DFT results

Task: estimate the B3LYP-D4/C-PCM result for Int2 (Si(OH)F2-OSiH3 + H3PO4, Si–O cleavage, SiO2 cluster model, aq.) (4 further explicit waters, etchant at 1 mol/L, associative path; at this point: adduct).
Answer: Si-O distance (bond to the leaving group) 1.858 Å

Q: What does B3LYP-D4/C-PCM give for the second saddle point along the reaction coordinate for Si–O cleavage by H2PO4⁻ in water (SiO2 modeled as a Si(OSiH3)(OH)2-OH cluster) (3 further explicit waters, etchant at 1 mol/L, associative path; at this point: H transfer)?
A: The Si-O distance (bond to the leaving group) is 1.843 Å and the magnitude of the imaginary frequency is 722 cm-1.